compound  system  method  remark  adsorption energy before reaction (negative if bound) [eV]  reaction energy (from the separated reactants to the separated products) [eV]  reaction energy (from the separated reactants to the adsorbed products, before desorption) [eV]  desorption energy of the gaseous product [eV]
(111) surface of germanium with every outermost atom terminated by a single hydrogen atom  etch step (*Ge)GeH2(OH) + HCl(g) → *GeH + GeH2Cl(OH)(g) (HCl breaking the last Ge-Ge back bond), computational cell spanning 1.25 nm² in the surface plane  rev-vdW-DF2//r²SCAN+rVV10  not checked against measurements  -0.40  -0.13  -0.37  0.24